r2SCAN gives WTaB2 (Amm2) an ε2 at 3 eV excluding the intraband (Drude) term of 15 and an ε2 at 5 eV excluding the intraband (Drude) term of 15.

r2SCAN predicts that CoLa3Ge3 (C2/m) has an EFG Vzz (Co) of -4.99 ×10²¹ V/m², a Co-site field-gradient asymmetry parameter of 0.40, a magnitude of the Co quadrupole coupling constant of 50.7 MHz and a highest-frequency Co NQR line of 10.7 MHz.